{"compound": "W substituting for Ni at the Σ5 (210)[001] symmetric tilt grain boundary in fluorite NiSi2", "system": "substituting on the most open Ni site, one solute atom per 1.30 nm²", "method": "r2SCAN meta-GGA", "remark": "not checked against measurements", "solute binding energy relative to a substitutional site in bulk NiSi2, negative if bound [eV]": -1.72}